DFT results

Formula, Case, Theory, N↑ − N↓ summed over all O atoms [electrons], N↑ − N↓ summed over all Pd atoms [electrons], N↑ − N↓ summed over all Zn atoms [electrons]
ZnO, "Pd_Zn, charge -1, spin 1/2, about Cs symmetry", hybrid DFT (HSE06), 0.20, 0.77, 0.03